First-principles data

Compound	System	Method	Remark	Base-10 logarithm of the unimolecular rate constant from the adsorbed state in s⁻¹ at 250 °C
bare tungsten(110)	reaction [C4H9S]* + Zr(NMe2)4 → NMe2* + [C4H9S]Zr(NMe2)3 (Zr(NMe2)4 = tetrakis(dimethylamido)zirconium) at a full inhibitor layer of butanethiol (bound by BuSH → C4H9S* + ½ H2; 6.1 per nm²), less one molecule per cell,, A = 1.48 nm², P = 10 Pa	transition-state theory on rev-vdW-DF2//r2SCAN+rVV10	not checked against measurements; from a constrained structure, not a true saddle; the reference layer relaxed to a lower form; with estimated vibrations	-44.5
bare Ru(0001)	reaction AlH3(NMe3) → AlH2(NMe3)* + H* (AlH3(NMe3) = trihydrido(trimethylamine)aluminium) at a full inhibitor layer of butanethiol (bound by BuSH → C4H9S* + ½ H2; 5.7 per nm²), less one molecule per cell,, 1.57 nm² cell, gas at 10 Pa	transition-state theory on rev-vdW-DF2//r2SCAN+rVV10	not checked against measurements; from a constrained structure, not a true saddle; other bonds change too; the top may be a constrained point on the way into the layer; with estimated vibrations	7.2
amorphous HfO2 with 6.7 OH per nm²	reaction [CHO2]* + Hf(NMe2)4 → NMe2* + [CHO2]Hf(NMe2)3* (Hf(NMe2)4 = tetrakis(dimethylamido)hafnium) at a full inhibitor layer of HCOOH (bound by HCOOH + OH* → CHO2* + H2O; 6.7 per nm²), less one molecule per cell,, 1.19 nm² cell, gas at 10 Pa	transition-state theory on HSE06-D3(BJ)//r2SCAN+rVV10	not checked against measurements; from a constrained structure, not a true saddle; one patch of a glass that a learned potential made; with estimated vibrations	10.9
bare Cu(111)	reaction [C5H7O2]* + Ru(chd)(CO)3 → [C5H7O2]Ru(chd)(CO)2* + CO (Ru(chd)(CO)3 = tricarbonyl(1,3-cyclohexadiene)ruthenium) at a full inhibitor layer of acetylacetone (enol) (bound by Hacac → C5H7O2* + ½ H2; 2.7 per nm²), 1.48 nm² cell, gas at 10 Pa	transition-state theory on optB88-vdW//r2SCAN+rVV10	not checked against measurements; a structure isn't fully relaxed; from a constrained structure, not a true saddle; with estimated vibrations	-5.4
amorphous SiO2 surface with an OH density of 4.1 nm⁻²	reaction O-H* + Ru(tmm)(CO)3 → O-Ru(CO)3(tmm·H)* (Ru(tmm)(CO)3 = tricarbonyl(trimethylenemethane)ruthenium) at a full inhibitor layer of phenol (bound by phenol + OH* → C6H5O* + H2O; 4.1 per nm²), less one molecule per cell,, A = 1.45 nm², P = 10 Pa	transition-state theory on HSE06-D3(BJ)//r2SCAN+rVV10	not checked against measurements; from a constrained structure, not a true saddle; one patch of a glass that a learned potential made; the slab has a lower form; with estimated vibrations	-7.5